{"formula": "gaseous PHCl", "case": "name: chlorohydridophosphorus", "xc": "G0W0@ωB97X-D3(BJ)//ωB97X-D3(BJ)", "remark": "not checked against measurements", "ionisation energy of occupied level 1, counted from the highest, degenerate levels grouped [eV]": 9.3, "ionisation energy of occupied level 2, counted from the highest, degenerate levels grouped [eV]": 10.9, "ionisation energy of occupied level 3, counted from the highest, degenerate levels grouped [eV]": 11.2, "ionisation energy of occupied level 4, counted from the highest, degenerate levels grouped [eV]": 12.6, "ionisation energy of occupied level 5, counted from the highest, degenerate levels grouped [eV]": 13.1, "ionisation energy of occupied level 6, counted from the highest, degenerate levels grouped [eV]": 13.3}